r²SCAN predicts that Y<sub>2</sub>Ru<sub>3</sub>Al (P6<sub>3</sub>/mmc, #194) has an average QTAIM charge of Y of 1.55 e, an average QTAIM charge of Ru of -1.41 e and an average QTAIM charge of Al of 1.15 e. r²SCAN gives CuTaF<sub>6</sub> (I4/m, #87) an average QTAIM charge of Cu of 0.97 e, an average QTAIM charge of Ta of 3.24 e and an average QTAIM charge of F of -0.70 e. r²SCAN gives TlSc(SeO4)2 (C2/m) an average QTAIM charge of Tl of 0.89 e, an average QTAIM charge of Sc of 2.21 e, an average QTAIM charge of Se of 3.02 e and an average QTAIM charge of O of -1.14 e. r²SCAN gives NaSn<sub>2</sub>(PO<sub>4</sub>)<sub>3</sub> (R-3c, #167) an average QTAIM charge of Na of 0.91 e, an average QTAIM charge of Sn of 2.80 e, an average QTAIM charge of P of 3.92 e and an average QTAIM charge of O of -1.52 e. r²SCAN predicts that Y2Pt6Ga (C2/m) has an average QTAIM charge of Y of 1.86 e, an average QTAIM charge of Pt of -0.75 e and an average QTAIM charge of Ga of 0.76 e. r²SCAN predicts that Zr10Sn3Bi3 (P-62m) has an average QTAIM charge of Zr of 1.01 e, an average QTAIM charge of Sn of -1.74 e and an average QTAIM charge of Bi of -1.61 e. r²SCAN predicts that Hf<sub>6</sub>RuSi<sub>2</sub> (P-62m, #189) has an average QTAIM charge of Hf of 1.05 e, an average QTAIM charge of Ru of -2.40 e and an average QTAIM charge of Si of -1.94 e. r²SCAN gives Mg<sub>14</sub>CuAl (P-6m2, #187) an average QTAIM charge of Cu of -2.84 e and an average QTAIM charge of Al of -3.60 e. r²SCAN predicts that Ca<sub>2</sub>Ag (C2/m, #12) has an average QTAIM charge of Ca of 1.03 e and an average QTAIM charge of Ag of -2.06 e. r²SCAN gives Sr2Au (Cmc21) an average QTAIM charge of Sr of 1.05 e and an average QTAIM charge of Au of -2.10 e. r²SCAN predicts that ZnIn<sub>3</sub> (Pnma, #62) has an average QTAIM charge of Zn of -0.18 e and an average QTAIM charge of In of 0.06 e. r²SCAN gives Sc<sub>11</sub>Ag<sub>4</sub>Zn<sub>9</sub> (Cmmm, #65) an average QTAIM charge of Sc of 1.48 e, an average QTAIM charge of Ag of -1.31 e and an average QTAIM charge of Zn of -1.22 e. r2SCAN+U predicts that Rb2CoF4 (I4/mmm) has an average QTAIM charge of Rb of 0.90 e, an average QTAIM charge of Co of 1.53 e and an average QTAIM charge of F of -0.83 e. r2SCAN+rVV10 gives Cs<sub>2</sub>HgSeBr<sub>6</sub> (I4/mmm, #139) an average QTAIM charge of Cs of 0.88 e, an average QTAIM charge of Hg of 0.62 e, an average QTAIM charge of Se of 0.42 e and an average QTAIM charge of Br of -0.47 e. r²SCAN gives TiAl<sub>5</sub> (Cmmm, #65) an average QTAIM charge of Ti of 0.89 e and an average QTAIM charge of Al of -0.18 e. r2SCAN+rVV10 predicts that C<sub>20</sub>H<sub>14</sub>ClNO<sub>3</sub> (P-1, #2) has an average QTAIM charge of C of 0.16 e, an average QTAIM charge of H of 0.14 e, an average QTAIM charge of O of -1.20 e, an average QTAIM charge of N of -1.33 e and an average QTAIM charge of Cl of -0.26 e. r²SCAN gives Y<sub>2</sub>Co<sub>3</sub> (Immm, #71) an average QTAIM charge of Y of 1.48 e and an average QTAIM charge of Co of -0.99 e. r²SCAN predicts that Pd8ZnAl2 (C2/m) has an average QTAIM charge of Pd of -0.55 e, an average QTAIM charge of Zn of 0.52 e and an average QTAIM charge of Al of 1.95 e. r2SCAN+rVV10 gives Rb3Ca2MgCl9 (P-3m1) an average QTAIM charge of Rb of 0.89 e, an average QTAIM charge of Ca of 1.58 e, an average QTAIM charge of Mg of 1.75 e and an average QTAIM charge of Cl of -0.84 e. r²SCAN gives CsNaGeF6 (Pbcm) an average QTAIM charge of Cs of 0.95 e, an average QTAIM charge of Na of 0.92 e, an average QTAIM charge of Ge of 2.80 e and an average QTAIM charge of F of -0.78 e. r2SCAN+rVV10 predicts that Ag<sub>2</sub>HgICl<sub>3</sub> (Cm, #8) has an average QTAIM charge of Ag of 0.56 e, an average QTAIM charge of Hg of 0.75 e, an average QTAIM charge of I of -0.15 e and an average QTAIM charge of Cl of -0.57 e. r²SCAN gives Zn<sub>4</sub>In<sub>2</sub>O<sub>7</sub> (P6<sub>3</sub>/mmc, #194) an average QTAIM charge of Zn of 1.29 e, an average QTAIM charge of In of 1.95 e and an average QTAIM charge of O of -1.29 e. r2SCAN+rVV10 gives RbLaSe<sub>2</sub> (R-3m, #166) an average QTAIM charge of Rb of 0.79 e, an average QTAIM charge of La of 1.86 e and an average QTAIM charge of Se of -1.33 e. r2SCAN+rVV10 predicts that Fr<sub>2</sub>MgTe<sub>2</sub> (Ibam, #72) has an average QTAIM charge of Fr of 0.76 e, an average QTAIM charge of Mg of 1.59 e and an average QTAIM charge of Te of -1.56 e.